First-principles data

At the rev-vdW-DF2 level, the band of the symmetric B-H stretch of BH2 bonded to Si (one mode per cell) at the reacting site after the step BH3(g) → BH2* + H* (at an adatom and the nearest rest atom (bare Si and bare Si)) on clean Si(111)-2×2 with adatoms (cell area 1.5 nm²) (remark: not checked against measurements; the product may have lower forms) shows an IR intensity per cell with the field normal to the surface of 20 km/mol.

According to GGA-PBEsol, the band of the O-H stretch of weakly hydrogen-bonded OH bonded to Si (one mode per cell) at the reacting site after the step O-HfCl3* + N2H4 → O-HfCl2(NHNH2)* + HCl (earlier: HfCl4 binds at O-H and loses Cl as HCl) on α-cristobalite SiO2(101) slab bearing 4.9 single silanols (≡Si-OH) per square nanometer of surface (cell area 1.6 nm²) (remark: not checked against measurements; the product may have lower forms) has an IR intensity per cell with the field normal to the surface of 130 km/mol.

At the GGA-PBEsol level, the band of the scissor of NH2 bonded to Hf and Si (mixed with the scissor of NH2 bonded to Hf; 4 modes per cell) at the reacting site after the step N-HfCl3* + NH3 → N-HfCl2(NH2)* + HCl (earlier: HfCl4 binds at N-H and loses Cl as HCl) on (0001) surface of β-Si3N4 bearing 6.0 NH2 and 6.0 NH per square nanometer (cell area 1.5 nm²) (remark: not checked against measurements; the product may have lower forms) shows an IR intensity per cell with the field normal to the surface of 33 km/mol.